| formula | symmetry | system | functional | ionization energy [eV] |
|---|---|---|---|---|
| (100)-oriented ZnAlNO surface | Pca2₁, orthorhombic | 8.2 Å film | DFT (LDA) | 5.83 |
| (112̄0)-oriented Ba₂SeTe surface | R3̄m, rhombohedral | 4.8 Å film | DFT-HSE06 | 4.83 |